{"formula": "cubic Hf-Pd-Zn compound HfPdZn₂", "sg": "F4̄3m, No. 216", "xc": "r²SCAN", "unit cell dimension a [Å]": 6.315}